Computed values

According to r2SCAN, the Σ5 (110)/(7-10)[001] asymmetric tilt grain boundary in fcc Rh has a shortest Rh–Rh interatomic distance of 2.40 Å.